Calculated properties

Formula  Theory  Remark  Result
SiH2I2 adsorbed on Si-terminated Mo3Si(110)  rev-vdW-DF2  some starts fell apart, so it may be short-lived  adsorption-induced change in zero-point energy -0.02 eV; q_Bader(ads) -0.47 e; work function change upon adsorption at one adsorbate per 1.35 nm² 0.17 eV; maximum harmonic vibrational wavenumber of the adsorbate 1481 cm^-1
Ni(PF3)4 adsorbed on Ni/Si-terminated NiSi(111)  rev-vdW-DF2  -  adsorption-induced change in zero-point energy 0.01 eV; q_Bader(ads) -0.11 e; work function change upon adsorption at one adsorbate per 1.54 nm² -0.04 eV; maximum harmonic vibrational wavenumber of the adsorbate 894 cm^-1
CH3CCH adsorbed on Al/Ir-terminated IrAl(110)  rev-vdW-DF2  -  adsorption-induced change in zero-point energy 0.08 eV; q_Bader(ads) -0.97 e; work function change upon adsorption at one adsorbate per 1.02 nm² -0.55 eV; maximum harmonic vibrational wavenumber of the adsorbate 3005 cm^-1
atomic F adsorbed on N-terminated ε-TaN(10-11)  rev-vdW-DF2  -  adsorption-induced change in zero-point energy 0.05 eV; q_Bader(ads) -0.68 e; work function change upon adsorption at one adsorbate per 1.12 nm² 0.33 eV; maximum harmonic vibrational wavenumber of the adsorbate 580 cm^-1
SiF₃CH₃ adsorbed on the (10-12) facet of TaSi₂ with Si as the terminating layer  rev-vdW-DF2  -  adsorption-induced change in zero-point energy 0.01 eV; q_Bader(ads) -0.06 e; work function change upon adsorption at one adsorbate per 1.53 nm² -0.03 eV; maximum harmonic vibrational wavenumber of the adsorbate 3038 cm^-1
cyclo[C(C(CH₂)(CH₃))CHCHC(CH₃)CHCH](ads) on Ru(10-11)  rev-vdW-DF2  -  adsorption-induced change in zero-point energy -0.07 eV; q_Bader(ads) -0.61 e; work function change upon adsorption at one adsorbate per 1.59 nm² -0.87 eV; maximum harmonic vibrational wavenumber of the adsorbate 3062 cm^-1
H2 adsorbed on Al/Ni-terminated NiAl(110)  rev-vdW-DF2  -  adsorption-induced change in zero-point energy 0.03 eV; q_Bader(ads) -0.02 e; work function change upon adsorption at one adsorbate per 0.94 nm² 0.00 eV; maximum harmonic vibrational wavenumber of the adsorbate 4267 cm^-1
AlCl₃/Mo(110)  rev-vdW-DF2  some starts fell apart, so it may be short-lived  adsorption-induced change in zero-point energy 0.01 eV; q_Bader(ads) -0.51 e; work function change upon adsorption at one adsorbate per 1.12 nm² -0.07 eV; maximum harmonic vibrational wavenumber of the adsorbate 453 cm^-1
SiH₃N(C(CH₃)(NCH(CH₃)₂))(CH(CH₃)₂) surface species on (100)-oriented, Co/Si-terminated CoSi  rev-vdW-DF2  some starts fell apart, so it may be short-lived  adsorption-induced change in zero-point energy 0.01 eV; q_Bader(ads) -0.20 e; work function change upon adsorption at one adsorbate per 1.56 nm² -1.06 eV; maximum harmonic vibrational wavenumber of the adsorbate 3094 cm^-1
Ti(N(CH3)2)3Cp adsorbed on Si-terminated C54-TiSi2(111)  rev-vdW-DF2  -  adsorption-induced change in zero-point energy 0.09 eV; q_Bader(ads) -0.09 e; work function change upon adsorption at one adsorbate per 1.82 nm² -1.30 eV; maximum harmonic vibrational wavenumber of the adsorbate 3149 cm^-1
CH₂NH on Al-terminated θ-CuAl₂(001)  rev-vdW-DF2  -  adsorption-induced change in zero-point energy 0.07 eV; q_Bader(ads) -1.61 e; work function change upon adsorption at one adsorbate per 1.46 nm² -0.21 eV; maximum harmonic vibrational wavenumber of the adsorbate 3288 cm^-1
Si-terminated IrSi(011) with an adsorbed I atom (axes b < a < c)  rev-vdW-DF2  -  adsorption-induced change in zero-point energy 0.01 eV; q_Bader(ads) -0.47 e; work function change upon adsorption at one adsorbate per 1.57 nm² 0.18 eV; maximum harmonic vibrational wavenumber of the adsorbate 137 cm^-1
Mo(PF₃)₆ on Mo/N-terminated β-Mo₂N(001)  rev-vdW-DF2  -  adsorption-induced change in zero-point energy 0.01 eV; q_Bader(ads) -0.17 e; work function change upon adsorption at one adsorbate per 1.62 nm² -0.41 eV; maximum harmonic vibrational wavenumber of the adsorbate 903 cm^-1
Al(N(CH₃)₂)2Br(ads) on Al₃Ta(110) (Al termination)  rev-vdW-DF2  -  adsorption-induced change in zero-point energy 0.05 eV; q_Bader(ads) -0.88 e; work function change upon adsorption at one adsorbate per 1.4 nm² -0.32 eV; maximum harmonic vibrational wavenumber of the adsorbate 3012 cm^-1
cyclo[CH2CH2CH2CH2CH2] adsorbed on Si-terminated MnP-type RhSi(011) (axes b < a < c)  rev-vdW-DF2  -  adsorption-induced change in zero-point energy -0.02 eV; q_Bader(ads) -0.03 e; work function change upon adsorption at one adsorbate per 1.58 nm² -0.22 eV; maximum harmonic vibrational wavenumber of the adsorbate 2991 cm^-1
C₂H₆/Ir(211)  rev-vdW-DF2  -  adsorption-induced change in zero-point energy -0.03 eV; q_Bader(ads) 0.09 e; work function change upon adsorption at one adsorbate per 1.09 nm² -0.70 eV; maximum harmonic vibrational wavenumber of the adsorbate 3031 cm^-1